At the r²SCAN+U level, LiBa₃Mo₂O₉ (P-3m1, #164) shows a magnetisation of 0.058 T and a spin polarisation at Fermi level of 100 %. According to r²SCAN+rVV10, Hf₂ZrS₆ (C2/m, #12) has a mean Bader charge (Hf) of 2.25 e, a mean Bader charge (Zr) of 2.20 e and a mean Bader charge (S) of -1.11 e. At the DFT (r2SCAN) level, VRu₂Rh (P4/mmm, #123) shows a shear modulus of 153 GPa, a Young's modulus of 392 GPa, a Poisson ratio of 0.28, a density of 11 g/cm³, a hydrostatic bulk modulus of 295 GPa and a universal anisotropy index of 0.87. According to r²SCAN+rVV10, CsBeSbTe₃ (P2₁/m, #11) has a formation energy of -0.55 eV/atom.